DFT results

aqueous cleavage of the Si-H bond of Si-H on the dimer of a nine-atom cage cut from Si(100) and capped with H (a cluster model of silicon) by F⁻, 1 M etchant, 3 more waters treated explicitly, associative channel; PBE0-D3(BJ)/SMD//B3LYP-D4 (remark: this method missed its lab check); largest free energy barrier at 25 °C measured from the reactants or any preceding minimum: 130.6 kJ mol⁻¹; log10(k_Eyring/s⁻¹) per bond at 25 °C with 1 mol/L etchant: -10.1
aqueous cleavage of the Si-Si bond of SiH(OSiH3)(SiH3)-SiH3 (a cluster model of silicon's native oxide) by water (helped by H3PO4), 1 M etchant, 3 more waters treated explicitly, associative channel; r2SCAN-D4/SMD//B3LYP-D4 (remark: this method missed its lab check); largest free energy barrier at 25 °C measured from the reactants or any preceding minimum: 120.4 kJ mol⁻¹; log10(k_Eyring/s⁻¹) per bond at 25 °C with 1 mol/L etchant: -8.3